DFT results

DFT-r2SCAN run on tetragonal lithium indium ditelluride (I4/mcm, tetragonal) finished: lowest optical phonon at the zone centre (negative if imaginary) = -129.0 cm⁻¹
LAK run on monoclinic In₆N₅As (Cm, monoclinic) finished: density of states within about 0.4 eV of the Fermi level = 0.054 states/eV per atom
DFT-PBEsol run on Nb5CN4 (R-3m) finished: formation energy = -1.27 eV/atom
PET-OMAD-S (machine-learned potential) run on monoclinic NbTi₂ZrSi₈ (Pm, monoclinic), -1% strain applied along the [100] axis finished: energy relative to the unstrained cell = 0.797 meV/atom, uniaxial stress, positive in tension = -1.736 GPa